DFT results

According to HSE06 on r2SCAN geometries, Ni on Si's site at the Frank partial of vacancy type in Si (Fd-3m) (Burgers vector 1/3⟨111⟩, line along ⟨110⟩, fault plane (111), core structure: 5/7 ring, with every atom fourfold, one defect per 15.4 Å of line) (remark: the same calculation in r2SCAN missed its lab check) has an E_b to the dislocation (E_b > 0 attractive), E_F at midgap, q_core = 0, q_bulk = -1 of 2.16 eV, a binding energy to the dislocation in charge state 0 (positive = attractive) of 2.16 eV and a binding energy to the dislocation in charge state -1 (positive = attractive) of 1.87 eV.
According to HSE06 on r2SCAN geometries, O interstitial at the As-core 30° Shockley partial dislocation in gallium arsenide (F-43m, cubic) (Burgers vector 1/6⟨112⟩, line along ⟨110⟩, glide plane (111), core structure: glide set, with its core atoms paired along the line, one defect per 16.0 Å of line) (remark: the same calculation in r2SCAN missed its lab check in Si) has a defect–dislocation binding energy at E_F = E_V + 0.12 eV, positive for attraction of 0.83 eV and a defect–dislocation binding energy at E_F = E_V + 0.93 eV, positive for attraction of 1.13 eV.
At the dielectric-dependent r2SCAN hybrid on r2SCAN geometries level, Ge on Si's site at the C core of the Frank partial of vacancy type in SiC (P63mc) (4H polytype, Burgers vector 1/4[0001], line along ⟨11-20⟩, fault plane (0001), lowest core structure found, one defect per 12.3 Å of line) (remark: the same calculation in r2SCAN missed its lab check in Si; the clean core has a lower form, which was corrected for; the core shifts or is rebuilt, so it depends on the defects' spacing) shows a binding energy to the dislocation in charge state 0 (positive = attractive) of 0.56 eV.
According to r²SCAN, Be_In at the In core of the Lomer edge dislocation in indium phosphide (F-43m, cubic) (Burgers vector 1/2⟨110⟩, line along ⟨110⟩, glide plane (001), core structure: 5/7 ring, one defect per 16.7 Å of line) (remark: this method missed its lab check in Si; includes the potential of a charged line, which depends on the cell; the crystal between the cell's cores is strongly sheared) has a defect–dislocation binding energy at E_F = E_V + 0.37 eV, positive for attraction of 0.90 eV and a defect–dislocation binding energy at E_F = E_V + 0.61 eV, positive for attraction of 0.42 eV.